According to GGA-PBEsol, neutral Va_Si (site 8 of 9) in CSi₃ (space group P3m1, no. 156) (36-atom simulation cell, C-rich chemical potentials) has an E_f of -0.79 eV.

At the r²SCAN level, neutral Pt_Si in GePt₄Si (space group C2/m, no. 12) (24-atom supercell, referenced to the pure elements) (remark: doubtful: it includes the strain energy of another functional's geometry) shows an E_f of 3.70 eV.

According to r²SCAN, neutral Va_N in CN₂Nb₃ (space group P6̄m2, no. 187) (24-atom supercell, referenced to the pure elements) has an E_f of 4.04 eV.

According to PET-MAD-S 1.6 (machine-learned potential), neutral Hᵢ in GaIn₄P₂Sb₃ (space group Cm, no. 8) (30-atom supercell, referenced to the pure elements) has an E_f of 1.22 eV.

According to r2SCAN+rVV10, a neutral Ti vacancy (site 1 of 2) in LiTi3Se6 (space group P-3m1) (30-atom cell, from the pure elements) (remark: doubtful: it includes the strain energy of another functional's geometry) has an E_f of 4.83 eV.

According to SCAN, a neutral Li interstitial in Ge2SiN4 (space group I-42d) (28-atom cell, from the pure elements) (remark: doubtful: it includes the strain energy of another functional's geometry) has an E_f of 3.20 eV.

At the GGA-PBE level, neutral Va_As (next to 4 Al) in Al₂As₂In₃P₃ (space group Cm, no. 8) (30-atom supercell, referenced to the pure elements) shows an E_f of 4.07 eV.

According to SevenNet-l3i5+D3(BJ) (machine-learned potential), neutral Va_Ga in zincblende gallium phosphide (space group F4̄3m, no. 216) (32-atom simulation cell, Ga-rich chemical potentials) has an E_f of 3.01 eV.

At the optB86b-vdW level, neutral Va_Si (site 3 of 4) in Ge₇Si₄Sn (space group P3m1, no. 156) (48-atom supercell, referenced to the pure elements) (remark: doubtful: it includes the strain energy of another functional's geometry) shows an E_f of 1.29 eV.

According to PET-OMAD-S (machine-learned potential), a neutral Al vacancy in In2AlSb3 (space group I-4m2) (30-atom cell, from the pure elements) has an E_f of 2.16 eV.

According to LDA, a neutral Ti interstitial in FeB-type TiSi (space group Pnma) (32-atom cell, Ti-rich) (remark: doubtful: it includes the strain energy of another functional's geometry) has an E_f of 4.24 eV.

At the PBE+D3 level, neutral Va_Ga (3-fold site) in CGa₂S (space group P3m1, no. 156) ((0001) biaxial strain ε = +2% (indexed on the ordered crystal's axes), 36 atoms per cell, elemental reference states) (remark: doubtful: it includes the strain energy of another functional's geometry) shows an E_f of 4.30 eV.

According to LDA, a neutral P vacancy in BP (space group P63/mmc) (48-atom cell, P-rich) (remark: doubtful: it includes the strain energy of another functional's geometry) has an E_f of 6.70 eV.

At the r2SCAN+rVV10 level, neutral Va_S (site 2 of 3) in Mo₂S₃Se (space group Pmn2₁, no. 31) (24-atom supercell, referenced to the pure elements) (remark: doubtful: it includes the strain energy of another functional's geometry) shows an E_f of 3.27 eV.

According to GGA-PBEsol, neutral Ga_Al (next to 1 N) in Al₂Ga₂N₃P (space group P3m1, no. 156) (32-atom supercell, referenced to the pure elements) has an E_f of 0.69 eV.

According to SCC-DFTB (tight binding), neutral Va_Ag (site 2 of 2) in 4H-silver (space group P6₃/mmc, no. 194) (36-atom supercell, referenced to the pure elements) has an E_f of 1.30 eV.

According to PET-OMat-S+D3(BJ) (machine-learned potential), a neutral Ru vacancy in FeSi-type RuSi (space group P213) (32-atom cell, Si-rich) has an E_f of 0.31 eV.

According to LDA, neutral Va_Pb in lead zinc sulfide (PbZnS₂) (space group P6₃mc, no. 186) (32-atom supercell, referenced to the pure elements) has an E_f of 2.55 eV.

According to WC, neutral Va_Ga in indium gallium antimonide (InGa₂Sb₃) (space group I4̄m2, no. 119) (30-atom supercell, referenced to the pure elements) (remark: doubtful: it includes the strain energy of another functional's geometry) has an E_f of 1.87 eV.

At the GGA-PBE level, neutral Va_W (next to 2 Ge and 8 Si) in GeSi₃W₂ (space group Amm2, no. 38) (36-atom supercell, referenced to the pure elements) shows an E_f of 2.53 eV.

According to MACE-MPA-0 (machine-learned potential), neutral Va_Fe in potassium iron selenide (KFeSe₂) (space group C2/c, no. 15) (32-atom supercell, referenced to the pure elements) (remark: doubtful: it relaxed to a cell whose proportions differ from the given one's by over 8%) has an E_f of 1.29 eV.

At the PET-OMat-S (machine-learned potential) level, neutral Va_N in Ca₂IN (space group R3̄m, no. 166) (28-atom supercell, referenced to the pure elements) shows an E_f of 3.03 eV.

At the MACE-MPA-0 (machine-learned potential) level, neutral Ag_C in potassium molybdenum silver carbide (KMo₂AgC₂) (space group P6̄m2, no. 187) (24-atom supercell, referenced to the pure elements) shows an E_f of 2.71 eV.

At the PBE+D4 level, neutral Alᵢ in aluminum arsenide (AlAs) (space group I4̄m2, no. 119) (Al-rich chemical potentials, 32 atoms per supercell, biaxial ε_∥ = -1% in (001)) (remark: doubtful: it includes the strain energy of another functional's geometry) shows an E_f of 3.40 eV.

At the WC level, neutral Ti_Ta in titanium tantalum silicide (TiTaSi₄) (space group F222, no. 22) (36-atom supercell, referenced to the pure elements) (remark: doubtful: it includes the strain energy of another functional's geometry) shows an E_f of -0.33 eV.

At the PET-MAD-S 1.6 (machine-learned potential) level, neutral Teᵢ in Mo₃Se₂Te₆W (space group Pmm2, no. 25) (24-atom supercell, referenced to the pure elements) (remark: doubtful: it includes the strain energy of another functional's geometry) shows an E_f of 3.45 eV.

According to SevenNet-l3i5+D3(BJ) (machine-learned potential), neutral Va_O in aluminum indium oxide (AlInO₃) (space group R3c, no. 161) (40-atom supercell, referenced to the pure elements) has an E_f of 5.40 eV.

At the GGA-PBEsol level, neutral Va_Pd (next to 2 Li and 10 Pd) in LiPd₇ intermetallic (space group Fm3̄m, no. 225) (32-atom simulation cell, Pd-rich chemical potentials) shows an E_f of 1.44 eV.

According to r²SCAN, a neutral Si vacancy (site 8 of 8) in HfTi7Si8 (space group Pm) (32-atom cell, from the pure elements) has an E_f of 2.69 eV.

At the GGA-PBEsol level, neutral Va_Na in BiNaSSe (space group R3m, no. 160) (28-atom supercell, referenced to the pure elements) shows an E_f of 2.94 eV.

According to RPBE, neutral Cd_Zn (site 3 of 4) in CdS₄SeZn₄ (space group Cm, no. 8) (30-atom supercell, referenced to the pure elements) (remark: doubtful: it includes the strain energy of another functional's geometry) has an E_f of 0.49 eV.

According to PET-OMat-S (machine-learned potential), neutral Va_Si (site 3 of 4) in C₅Si₄Sn (space group P3m1, no. 156) (30-atom supercell, referenced to the pure elements) has an E_f of 7.13 eV.